Simulation summary

We ran DFT-LDA on neutral Zn_{Zr} in C15 ZrZn2 (24-atom cell, Zr-rich growth conditions) (remark: doubtful: it includes the strain energy of another functional's geometry) and found that its formation energy E_f is 1.34 eV.